formula  space group  functional  bulk modulus K [GPa]
Co3Ga2Al2  R-3m  r2SCAN meta-GGA  162
TaVFe₂P₂  Pmn2₁  PET-OMat-S (machine-learned potential)  243
Rh₂Co₃  P6̄m2  PET-OMat-S (machine-learned potential)  203
BaAl₂Sn₂  I4/mmm  PET-OMat-S (machine-learned potential)  37
Ti₄NbGa₃  I4/mcm  SevenNet-l3i5 (machine-learned potential)  112
CaAg₂Zn₂  I4/mmm  PET-MAD-S 1.6 (machine-learned potential)  56
ZnCdHg₂Te₄  P4̄2m  MACE-MPA-0 (machine-learned potential)  37
MnCo₂Se₆  C2/m  rVV10  52
AlGa₃Ge₄Se₄  Pm  rVV10  37
ordered CdI₁.₂₅Br₀.₇₅  Pm  PET-OMAD-S+D3(BJ) (machine-learned potential)  24
Cd₄ZnHgS₆  Cm  Stillinger-Weber (force field)  64
GeSbSe₃  R3̄  r2SCAN+D3(BJ)  29
Ta₃W₂Mo₃  Immm  PET-OMat-S (machine-learned potential)  241
Co₅Pd₃  Amm2  MEAM (force field)  278
Mg8Ga2SnPb  I4/mmm  GGA-PBEsol  43
VNbO4  P-421m  PET-OMat-S (machine-learned potential)  194